Simulation summary

- Cu in No. 225, Pd impurity on the (100) surface, Pd incorporated in the step-edge row by replacing one Cu, Pd–Pd spacing 7.6 Å along the step, steps running along [011] between 11.4 Å terraces on non-reconstructed vicinal (9 -1 1): GGA-PBEsol (remark: converged only to about 0.04 eV) ΔΦ relative to the clean surface 0.08 eV